Calculated properties

With DD-RSH-CAM, we obtain for the point defect Sr_Hf in tetragonal hafnium(IV) oxide (remark: this charge state isn't settled) a shortest Sr–O bond length, q = 0 of 2.34 Å, a Δr(Sr) from the lattice site, q = 0 of 0.09 Å, a shortest Sr–O bond length, q = -2 of 2.37 Å and a Δr(Sr) from the lattice site, q = -2 of 0.03 Å.